DFT results

## ZrCuSn (space group Pnma)
r2SCAN, for the best-conducting or the mean polarisation results
remark: above a zero of ε1 at 0.73 eV that is too damped to count
energy ħω_pl of the lowest plasma resonance (highest-conductivity or mean polarisation): 15.59 eV

## Ti2AlSi3 (space group Amm2)
r2SCAN, for the best-conducting or the mean polarisation results
remark: above a zero of ε1 at 0.92 eV that is too damped to count
energy ħω_pl of the lowest plasma resonance (highest-conductivity or mean polarisation): 18.69 eV

## Fe2Co3Al (space group P-3m1)
r2SCAN, for the best-conducting or the mean polarisation results
remark: above a zero of ε1 at 1.10 eV that is too damped to count
energy ħω_pl of the lowest plasma resonance (highest-conductivity or mean polarisation): 17.06 eV

## Ga3Se (space group R-3m)
r2SCAN+rVV10, for the best-conducting or the mean polarisation results
energy ħω_pl of the lowest plasma resonance (highest-conductivity or mean polarisation): 15.03 eV